First-principles data

- a-SiO2 (4.1 OH/nm²), tricarbonyl(trimethylenemethane)ruthenium adsorbed on a full inhibitor layer of methanesulfonic acid (bound by MeSO3H + OH* → CH3SO3* + H2O; 3.4 per nm²), 1.45 nm² cell, gas at 10 Pa: transition-state theory on ωB97M-V//r²SCAN+rVV10 (remark: not checked against measurements; one patch of a glass that a learned potential made; the slab has a lower form; with estimated vibrations) log10 of the equilibrium fractional coverage by the intact molecule, ignoring reactions (250 °C) -7.5
- amorphous Al2O3 with 7.2 OH per nm², HCOOH adsorbed, 1.11 nm² cell, gas at 10 Pa: transition-state theory on rev-vdW-DF2//r²SCAN+rVV10 (remark: not checked against measurements; includes a surface proton's move; one patch of a glass that a learned potential made; the slab has a lower form) log10 of the equilibrium fractional coverage by the intact molecule, ignoring reactions (250 °C) -2.6
- non-crystalline Si3N4 with 4.3 surface NH2 and 4.3 surface NH per square nanometer, (cyclopentadienyl)tris(dimethylamido)hafnium adsorbed on a full inhibitor layer of butyltrihydroxysilane (bound by Si(nBu)(OH)3 + NH2* → SiC4H11O3* + NH3; 3.4 per nm²), less one molecule per cell,, 1.16 nm² cell, gas at 10 Pa: transition-state theory on optB88-vdW//r²SCAN+rVV10 (remark: not checked against measurements; one patch of a glass that a learned potential made; the reference layer relaxed to a lower form; the slab has a lower form; with estimated vibrations) log10 of the equilibrium fractional coverage by the intact molecule, ignoring reactions (250 °C) -1.2
- clean W(110) surface, tetrakis(dimethylamido)zirconium adsorbed, 1.13 nm² cell, gas at 10 Pa: transition-state theory on rev-vdW-DF2//r²SCAN+rVV10 (remark: this method missed its lab check on desorption) log10 of the equilibrium fractional coverage by the intact molecule, ignoring reactions (250 °C) 0.0